Simulation summary

- Sc3Se2S2 in #12: G0W0@r2SCAN G0W0 electron lifetime at 2 eV 2.1 fs, G0W0 electron inelastic scattering length at 2 eV 0.3 nm, G0W0 electron inelastic scattering length at 5 eV 0.8 nm, quasihole lifetime at 2 eV from one-shot GW 20.1 fs, hot-hole inelastic mean free path λh at 2 eV from one-shot GW 5.7 nm
- K5Sb2P2 in #12: G0W0@r2SCAN G0W0 electron lifetime at 2 eV 3.6 fs, G0W0 electron inelastic scattering length at 2 eV 1.1 nm, G0W0 electron inelastic scattering length at 5 eV 0.5 nm, quasihole lifetime at 2 eV from one-shot GW 1.2 fs, hot-hole inelastic mean free path λh at 2 eV from one-shot GW 0.2 nm
- Ag5B3 in #140: G0W0@r2SCAN G0W0 electron lifetime at 2 eV 7.7 fs, G0W0 electron inelastic scattering length at 2 eV 3.5 nm, G0W0 electron inelastic scattering length at 5 eV 1.4 nm, quasihole lifetime at 2 eV from one-shot GW 9.1 fs, hot-hole inelastic mean free path λh at 2 eV from one-shot GW 3.9 nm
- 1T-silicon ditelluride in #164: G0W0@r2SCAN G0W0 electron lifetime at 2 eV 3.5 fs, G0W0 electron inelastic scattering length at 2 eV 1.8 nm, G0W0 electron inelastic scattering length at 5 eV 1.63 nm, quasihole lifetime at 2 eV from one-shot GW 2.7 fs, hot-hole inelastic mean free path λh at 2 eV from one-shot GW 2.0 nm
- Sc2Si3 in Fdd2: G0W0@r2SCAN G0W0 electron lifetime at 2 eV 8.5 fs, G0W0 electron inelastic scattering length at 2 eV 2.5 nm, G0W0 electron inelastic scattering length at 5 eV 0.35 nm, quasihole lifetime at 2 eV from one-shot GW 7.7 fs, hot-hole inelastic mean free path λh at 2 eV from one-shot GW 2.6 nm
- Ba3ZnGa in Cmcm: G0W0@r2SCAN G0W0 electron lifetime at 2 eV 3.5 fs, G0W0 electron inelastic scattering length at 2 eV 0.8 nm, G0W0 electron inelastic scattering length at 5 eV 0.4 nm, quasihole lifetime at 2 eV from one-shot GW 1.3 fs, hot-hole inelastic mean free path λh at 2 eV from one-shot GW 0.4 nm
- HfTa3C2 in #164: G0W0@r2SCAN G0W0 electron lifetime at 2 eV 10.1 fs, G0W0 electron inelastic scattering length at 2 eV 5.2 nm, G0W0 electron inelastic scattering length at 5 eV 0.68 nm, quasihole lifetime at 2 eV from one-shot GW 3.9 fs, hot-hole inelastic mean free path λh at 2 eV from one-shot GW 1.1 nm
- Nb12GaSn3 in #47: G0W0@r2SCAN G0W0 electron lifetime at 2 eV 7.5 fs, G0W0 electron inelastic scattering length at 2 eV 3.7 nm, G0W0 electron inelastic scattering length at 5 eV 0.5 nm, quasihole lifetime at 2 eV from one-shot GW 3.8 fs, hot-hole inelastic mean free path λh at 2 eV from one-shot GW 0.8 nm